First-principles data

The band of the symmetric C-H stretch of CH3 bonded to O (one mode per cell) at the reacting site after the step O-H* + Hf(MeCp)2Me(OMe) → O-Hf(MeCp)Me(OMe)* + MeCpH on α-cristobalite SiO2(101) surface with 4.9 single silanol groups per nm² (1.6 nm² per periodic cell) was studied in DFT (PBEsol) (remark: the product may have lower forms), where its ⟨d⟩ of the stretching bonds equals 1.106 angstrom.